LDA predicts that SO2 (P2_12_12_1, #19) (P = 8 GPa) has a softest optical mode frequency at q = 0 (negative if unstable) of 107.7 cm^-1.
GGA-PBEsol gives the tungsten vanadium carbide WV2C3 (Cm, #8) a ΔEf of -0.18 eV atom⁻¹.